Simulation summary

## La₂Y₄Sn₃O₂ (space group I4/mmm, tetragonal)
DFT-r2SCAN results
mean net atomic charge of La from Bader analysis: 1.45 e
mean net atomic charge of Y from Bader analysis: 1.63 e
mean net atomic charge of Sn from Bader analysis: -2.14 e
mean net atomic charge of O from Bader analysis: -1.51 e

## Sr₂Pd₃Sn₅ (space group Ibam, orthorhombic)
DFT-r2SCAN results
mean net atomic charge of Sr from Bader analysis: 1.39 e
mean net atomic charge of Pd from Bader analysis: -0.89 e
mean net atomic charge of Sn from Bader analysis: -0.03 e

## Y₃Ru₂Si₄ (space group C2/m, monoclinic)
DFT-r2SCAN results
mean net atomic charge of Y from Bader analysis: 1.66 e
mean net atomic charge of Ru from Bader analysis: -1.33 e
mean net atomic charge of Si from Bader analysis: -0.58 e

## Ir₅Ga (space group Cmmm, orthorhombic)
DFT-r2SCAN results
mean net atomic charge of Ir from Bader analysis: -0.19 e
mean net atomic charge of Ga from Bader analysis: 0.94 e

## perovskite CrPuO₃
r2SCAN+U results
mean net atomic charge of Cr from Bader analysis: 1.85 e
mean net atomic charge of Pu from Bader analysis: 2.12 e
mean net atomic charge of O from Bader analysis: -1.32 e

## C₁₃H₉Cl₂NO₃S (space group P1̄, triclinic)
r2SCAN+rVV10 results
mean net atomic charge of C from Bader analysis: 0.11 e
mean net atomic charge of H from Bader analysis: 0.14 e
mean net atomic charge of O from Bader analysis: -1.32 e
mean net atomic charge of N from Bader analysis: -1.44 e
mean net atomic charge of S from Bader analysis: 3.15 e
mean net atomic charge of Cl from Bader analysis: -0.23 e

## Mg3Rh3CuZn2 (space group P-62m)
DFT-r2SCAN results
mean net atomic charge of Mg from Bader analysis: 1.58 e
mean net atomic charge of Rh from Bader analysis: -1.22 e
mean net atomic charge of Cu from Bader analysis: -0.95 e
mean net atomic charge of Zn from Bader analysis: -0.07 e

## Ti4CoNiAs2 (space group Pm)
DFT-r2SCAN results
mean net atomic charge of Ti from Bader analysis: 1.37 e
mean net atomic charge of Co from Bader analysis: -1.31 e
mean net atomic charge of Ni from Bader analysis: -1.28 e
mean net atomic charge of As from Bader analysis: -1.45 e

## Tl6CdI2Br6 (space group Fm-3m)
r2SCAN+rVV10 results
mean net atomic charge of Tl from Bader analysis: 0.65 e
mean net atomic charge of Cd from Bader analysis: 1.10 e
mean net atomic charge of I from Bader analysis: -0.54 e
mean net atomic charge of Br from Bader analysis: -0.65 e

## Ni₇Zn₆Ge₂ (space group Fd3̄m, cubic)
DFT-r2SCAN results
mean net atomic charge of Ni from Bader analysis: -0.23 e
mean net atomic charge of Zn from Bader analysis: 0.28 e
mean net atomic charge of Ge from Bader analysis: -0.04 e

## CoInGa₂O₆ (space group C2/c, monoclinic)
r2SCAN+U results
mean net atomic charge of Co from Bader analysis: 1.79 e
mean net atomic charge of In from Bader analysis: 1.98 e
mean net atomic charge of Ga from Bader analysis: 1.94 e
mean net atomic charge of O from Bader analysis: -1.27 e

## Ag₄Zn₁₅Al (space group P4/mmm, tetragonal)
DFT-r2SCAN results
mean net atomic charge of Ag from Bader analysis: -0.35 e
mean net atomic charge of Zn from Bader analysis: 0.04 e
mean net atomic charge of Al from Bader analysis: 0.81 e